1. Co substituting for Ti at the (011) twin boundary in C54 TiSi2, solute density 0.88 per nm², axis labels chosen so that a < b < c: DFT (PBEsol) (remark: not checked against measurements; the solute's site lies off the boundary plane) segregation energy from the same sort of site in bulk TiSi2 (negative if bound) (most stable site) 0.04 eV